Task: estimate the DFT (r2SCAN) result for CdGaSbTe (R3m).
Answer: V/N 31.9 A^3/atom

Q: What does SevenNet-l3i5 (machine-learned potential) give for HfW2C2 (Immm)?
A: The V/N is 12.8 A^3/atom.